At the G₀W₀@r²SCAN level, Bi2OF3 (Pn-3m, no. 224) shows a narrowing of the bands at the Fermi level by G0W0 from r2SCAN of -1 %, an occupied bandwidth by G0W0 from r2SCAN of 1.10 eV and a quasiparticle weight Z at the Fermi level by G0W0 from r2SCAN of 0.64.
At the DFT (r2SCAN) level, Ru4TlSb9Te3 (R3, no. 146) shows a bulk modulus of 98 GPa.
According to hybrid DFT (HSE06), Ag3Ir7S12 (C2/m, no. 12) has a formation energy of -0.45 eV/atom.
At the DFT (r2SCAN) level, CoSc(BO3)2 (R-3, no. 148) (temperature: 300) shows a lattice thermal conductivity in its best direction at 300 K by the Boltzmann equation in r2SCAN of 28.57 W/(m K), a mean lattice thermal conductivity with one isotope of each element at 300 K by the Boltzmann equation in r2SCAN of 26.06 W/(m K), a share of the heat-carrying phonons' scattering that is by four-phonon collisions at 300 K by the Boltzmann equation in r2SCAN of 2.7 %, a free path beyond which half of the heat is carried at 300 K by the Boltzmann equation in r2SCAN of 62.6 nm, a lattice thermal conductivity along a at 300 K by the Boltzmann equation in r2SCAN of 28.57 W/(m K) and a lattice thermal conductivity along b at 300 K by the Boltzmann equation in r2SCAN of 28.57 W/(m K).